DFT results

Crystal  Space group  Case  Method  Remark  Substitution energy [eV]
B11 TiAu  -  point defect W$_{\mathrm{Au}}$, site fraction 1/16  r2SCAN+SOC  doubtful: it includes the strain energy of another functional's geometry  2.57
MoCoNi$_2$Si$_5$  I-4m2, #119  point defect Re$_{\mathrm{Mo}}$, site fraction 1/5  PET-OMAD-S (machine-learned potential)  -  0.55
Ga$_7$P$_6$As  R3, #146  point defect Si$_{\mathrm{Ga}}$ (site 3 of 3), site fraction 1/14  r²SCAN  -  1.74
cubic BaMoO$_3$  -  point defect K$_{\mathrm{Ba}}$, site fraction 1/8  r2SCAN+SOC  doubtful  1.74
HgZn$_2$S$_2$Te  P3m1, #156  point defect Sb$_{\mathrm{Te}}$ (next to 4 Zn), site fraction 1/8  DFT-LDA  doubtful: it includes the strain energy of another functional's geometry  1.14
Zn$_3$Mo$_2$O$_9$  P2$_1$/m, #11  point defect As$_{\mathrm{Mo}}$ (site 2 of 2), site fraction 1/4  HSE  doubtful: it includes the strain energy of another functional's geometry  5.21
CaNi$_3$O$_4$  Pm-3n, #223  point defect S$_{\mathrm{O}}$, site fraction 1/16  GGA-PBEsol  -  2.66
TiAuAl  I4mm, #107  point defect In$_{\mathrm{Al}}$, site fraction 1/9  r²SCAN  -  0.77
Pd25Ge9  P-3  Pt substituting for Pd (next to 3 Ge and 9 Pd), 1 in 25  GGA-PBEsol  -  0.21
V$_5$Se$_4$  I4/m, #87  point defect Ag$_{\mathrm{V}}$ (12-fold site), site fraction 1/15  HSE  -  3.45
Mg$_2$SiO$_4$  Fd-3m, #227  point defect Cd$_{\mathrm{Mg}}$, site fraction 1/16  r²SCAN  doubtful: two programs disagree under PBEsol  4.40
CaTiSb2  R-3m  Nb substituting for Ti, 1 in 7  HSE  -  1.25
MgMnIn$_4$S$_8$  R3m, #160  point defect Sb$_{\mathrm{S}}$ (next to 3 In and 1 Mg), site fraction 1/16  GGA-PBEsol  not the ground state  2.64
TiTaO$_4$  Cmm2, #35  point defect Pt$_{\mathrm{Ti}}$ (site 2 of 3), site fraction 1/6  HSE  doubtful: it includes the strain energy of another functional's geometry  7.15
KCd2Zn2As3  R-3m  Se substituting for As (4-fold site), 1 in 12  MACE-MPA-0 (machine-learned potential)  -  -0.68
MoP$_2$  Cmc2$_1$, #36  point defect Sb$_{\mathrm{P}}$ (4-fold site), site fraction 1/24  PET-OMat-S (machine-learned potential)  -  1.52